Ga3AlHg2Se4 (No. 8)
functional: LDA
hole effective mass (harmonic mean over directions): 0.335 m_0
alloy formation enthalpy from the C2/m parent compounds HgGa2Se2 and HgAl2Se2: -7.889 meV atom⁻¹

Gd2CoAl4Ge2 (I4/mmm), (100) surface, 4.1 Å film
functional: r2SCAN
density of states within about 0.2 eV of the Fermi energy: 0.570 states/eV per atom
degree of spin polarisation around EF: -11.64 %
maximum site-projected spin moment: 6.949 μB

Nb2CrFeRu2 (C2/m)
functional: PET-OMat-S (machine-learned potential)
Hill-averaged shear modulus GH: 63.84 GPa
polycrystalline Young's modulus (Hill): 173.2 GPa
maximum zone-centre vibrational frequency of the computational cell: 309.6 1/cm
alloy formation enthalpy from the R-3m parent compounds Nb2CrFe3 and Nb2CrRu3: -10.19 meV atom⁻¹
Poisson's ratio (Hill): 0.356
vL (polycrystal): 5.507 km/s

CuAg3In4Te8 (Cm)
functional: HSE06
remark: doubtful: it includes the strain energy of another functional's geometry
ΔEf: -0.36 eV atom⁻¹